Li₃TaO₄ (Pmn2₁) / BLYP / energy of formation -2.73 eV/atom
Ag₃Cu₃Sn₂ (Pm) / DFT-PBE (remark: doubtful: it includes the strain energy of another functional's geometry) / energy of formation 0.10 eV/atom
K₂CdHgCl₆ (P4/mmm) / WC (remark: doubtful: it includes the strain energy of another functional's geometry) / energy of formation -1.29 eV/atom
CoNiSi₂ (P4/mmm) / DFT-PBE / energy of formation -0.35 eV/atom
HfNbO₄ (P-4m2) / SevenNet-0 (machine-learned potential) / energy of formation -2.91 eV/atom
VWO₅ (I4mm) / DFT-PBEsol / energy of formation -2.13 eV/atom
TiNbO₄ (Cmmm) / DFT (LDA) (remark: doubtful: it includes the strain energy of another functional's geometry) / energy of formation -3.20 eV/atom
CdZnS₂ (P-3m1) / PW91 / energy of formation -0.57 eV/atom
K₂Na₆Ni₅O₁₀ (Cm) / PBE+U / energy of formation -1.32 eV/atom
Co2Ti2NiCuAl6 (Pmm2) / DFT (LDA) (remark: doubtful: it includes the strain energy of another functional's geometry) / energy of formation -0.39 eV/atom
TaSi₄C₅ (R3m) / DFT-PBEsol / energy of formation -0.10 eV/atom
Hf₄Zr₂CN₅ (Cm) / rSCAN (remark: doubtful: it includes the strain energy of another functional's geometry) / energy of formation -1.91 eV/atom
Si₃V₂CN₄ (R-3m) / DFT-PBE (remark: doubtful: it includes the strain energy of another functional's geometry) / energy of formation -0.31 eV/atom
Heusler LiAg2In (Fm-3m) / rSCAN / energy of formation -0.22 eV/atom
LaYTi2O6 (P4/mmm) / DFT-PBE / energy of formation -3.09 eV/atom
W₂S₃Se (Pmm2) / PBE+rVV10L (remark: doubtful: it includes the strain energy of another functional's geometry) / energy of formation -0.79 eV/atom
In₄Al₂N₃Sb₃ (P3m1) / LAK (remark: doubtful: it includes the strain energy of another functional's geometry) / energy of formation 0.05 eV/atom
GeSiO₄ (P321) / SevenNet-0 (machine-learned potential) / energy of formation -2.23 eV/atom
In₃AlN₃P (Pm) / PET-OMat-S (machine-learned potential) / energy of formation -0.15 eV/atom
Pd4GeHf (P-6m2) / DFT-PBE (remark: doubtful: it includes the strain energy of another functional's geometry) / energy of formation -0.49 eV/atom
Ba₂BiTaO₆ (Amm2), started as Cm / DFT-PBEsol / energy of formation -2.50 eV/atom
NbReS₂Se₂ (P-6m2) / PET-OMat-S (machine-learned potential) (remark: doubtful: it includes the strain energy of another functional's geometry) / energy of formation -0.51 eV/atom
WHf₂ZrS₅Se₃ (Pm) / DFT-r2SCAN (remark: doubtful: it includes the strain energy of another functional's geometry) / energy of formation -1.24 eV/atom
SrWO2Se (P4/mmm) / DFT (LDA) / energy of formation -1.90 eV/atom